Simulation summary

When C₈H₉F₈N₄NiP [P4/nmm, tetragonal] is calculated with r²SCAN+rVV10, the average net Bader charge per Ni atom is 1.34 e, the average net Bader charge per C atom is 0.58 e, the average net Bader charge per P atom is 3.99 e, the average net Bader charge per N atom is -1.30 e, the average net Bader charge per H atom is 0.20 e and the average net Bader charge per F atom is -0.82 e.

When Sc8Fe2Ag [Imm2] is calculated with DFT (r2SCAN), the average net Bader charge per Sc atom is 1.17 e, the average net Bader charge per Fe atom is -3.23 e and the average net Bader charge per Ag atom is -2.93 e.